crystal, case, theory, remark, result
"NH2- and NH-covered beta-phase Si3N4(0001) (6.0 and 6.0 per nm², respectively)", "surface N atom (bonded to 2 Si, and to Mg of the adsorbate; 1.5 Å below the adsorbate-free surface's top heavy atom) beside the adsorbed product of the step N-H* + MgCp2 → N-Mg(C5H5)* + CpH, surface concentration Γ = 0.67 nm⁻²", HSE06 ΔSCF on r2SCAN+rVV10 geometries, "its lab check passed, but had no case like this; the product may have lower forms", "N 1s core-level binding energy (CLBE, from the surface's pre-adsorption vacuum level, aligned to one measured peak) 399.24 eV; nitrogen 1s core-electron binding energy shift (ΔCEBE) from the same level in the substrate -1.20 eV"
hydroxylated m-HfO2(-111) slab with 2.3 singly coordinated and 2.3 bridge-bonded OH groups per nm² of surface, "N atom (bonded to H, C and Si, and to Hf of the surface; one of 2 alike) of intact adsorbed SiH2(NHtBu)2, surface concentration Γ = 0.76 nm⁻²", PBEsol ΔSCF on r2SCAN+rVV10 geometries, "its lab check passed, but had no case like this", "N 1s core-level binding energy (CLBE, from the surface's pre-adsorption vacuum level, aligned to one measured peak) 402.82 eV"
clean (0001) surface of ruthenium, "N atom (bonded to 2 C and Sn, and to Ru of the surface; one of 2 alike) of intact adsorbed Sn(NMe2)4, surface concentration Γ = 0.99 nm⁻²", r2SCAN ΔSCF on r2SCAN+rVV10 geometries, "its lab check passed, but had no case like this; partly dissociated, with a bond stretched by over 18%; at best metastable, as a reacted form is lower", "binding energy of the N 1s photoemission line (zero at the Fermi level, calibrated using one measured line) 397.59 eV"
dried a-SiO2 slab with a free OH coverage of 1.4 nm⁻² and strained Si exposed at the surface, "N atom (bonded to 3 H, and to Si of the surface) of intact adsorbed NH3, surface concentration Γ = 0.69 nm⁻²", HSE06 ΔSCF on r2SCAN+rVV10 geometries, "its lab check passed, but had no case like this; one small patch, and a learned potential made the glass; the surface is metastable, as it has a lower form", "N 1s core-level binding energy (CLBE, from the surface's pre-adsorption vacuum level, aligned to one measured peak) 408.46 eV"
m-phase HfO2(010) film between TiN(001) contacts with 3.7 added oxygen atoms per square nanometer, N atom (bonded to 1 N at 1.32 Å and 3 Ti at 1.93 to 2.00 Å; 2.5 Å from the defect's centre; 0.3 Å into the electrode from the electrode's outer plane) at interstitial O (2.3 Å into the electrode from the electrode's outer plane) in a stack, LAK ΔSCF on r2SCAN geometries, atoms' shifts narrowly missed their lab check; one small model of the interface; includes a wider rearrangement of the stack; atoms move off their sites, "nitrogen 1s photoelectron binding energy E_b below the Fermi level, calibrated to one experimental reference line 397.57 eV; shift in the nitrogen 1s binding energy from its average in the interior of the electrode in the structure without the defect 0.48 eV"
pristine TiN(100), "surface N atom (bonded to 5 Ti, and to Si of the adsorbate; 0.2 Å above the adsorbate-free surface's top heavy atom) beside intact adsorbed SiH(NMe2)3, surface concentration Γ = 0.86 nm⁻²", RPBE ΔSCF on r2SCAN+rVV10 geometries, "its lab check passed, but had no case like this", "binding energy of the N 1s photoemission line (zero at the Fermi level, calibrated using one measured line) 397.37 eV; nitrogen 1s core-electron binding energy shift (ΔCEBE) from the same level in the substrate 0.15 eV"
amorphous InGaZnO4 with 6.9 OH per nm², "N atom (in C10H31N5Ta; bonded to H, 2 C and Ta; donating an H bond to O) of reacted Ta(NMe2)5 (turned into C10H31N5Ta (with H from the slab, on Ga and O)), coverage 0.86 per nm²", r2SCAN ΔSCF on r2SCAN+rVV10 geometries, "its lab check passed, but had no case like this; one small patch, and a learned potential made the glass; the surface is metastable, as it has a lower form; other products may be lower", "N 1s core-level binding energy (CLBE, from the surface's pre-adsorption vacuum level, aligned to one measured peak) 403.86 eV"
AlN(0001) with OH (θ = 3/4) and H2O (θ = 1/4) coadsorbed on separate top-layer Al atoms, surface N atom (bonded to 4 Al; 2.4 Å below the surface's top heavy atom; one of 12 alike), HSE06 ΔSCF on r2SCAN+rVV10 geometries, "its lab check passed, but had no case like this; the slab has an unscreened polarization field; the surface is metastable, as it has a lower form", "N 1s binding energy (referenced to the vacuum level, calibrated to one measured line) 401.73 eV"